compound & symmetry & system & theory & remark & result \\
\hline
LiBa3Ru2O9 & Cmcm & - & r2SCAN meta-GGA & the magnetic order is undecided & site magnetic moment (max.) 1.13 Bohr magnetons; magnetization 0.00 T \\
ThCoBC & P4/nmm & (111) surface, no spin & r2SCAN meta-GGA & - & specific surface energy 1.65 J m⁻² \\
Al$_{5}$CoFe$_{4}$ & No. 123 & - & r2SCAN meta-GGA & - & magnetic moment 0.00 μ_B/atom \\
Pd$_{2}$NiF$_{9}$ & No. 150 & - & r2SCAN meta-GGA & - & magnetic moment 0.08 μ_B/atom \\
AgOsPr$_{4}$ & No. 216 & - & r²SCAN+rVV10 & with most of the surface rearranged & A({100})/A$_{total}$ from the Wulff construction 9.5 % \\
Mn5Fe2 & C2/m & - & r2SCAN meta-GGA & the magnetic order is undecided & magnetic moment 0.00 μ_B/atom \\
Rb$_{3}$O$_{4}$F & No. 71 & - & r2SCAN meta-GGA & - & degree of elongation of the equilibrium particle shape 1.064; flatness of the equilibrium crystal habit 1.07; ⟨γ⟩_Wulff 0.14 J m⁻²; formation energy E$_{f}$ of 5 nm NPs -1.366 eV/atom \\
Cu4Te3Se & Pmn21 & (001) surface & r2SCAN meta-GGA & - & specific surface energy 0.27 J m⁻² \\
Ni$_{3}$Fe$_{4}$(221) surface & No. 2 & - & r²SCAN+rVV10 & - & E$_{vac}$ − E$_{F}$ 4.99 eV \\
InCdPdLi & No. 216 & - & r2SCAN meta-GGA & - & ΔH$_{f}$ -0.49 eV/atom \\
Sc$_{5}$AsTe$_{5}$ & No. 12 & - & r²SCAN, for its lowest face & - & surface energy 0.35 J m⁻²; work function 3.82 eV \\
AuCo$_{2}$Te$_{4}$ & No. 12 & - & r²SCAN+rVV10 & - & mean atomic volume 22.2 A^3/atom \\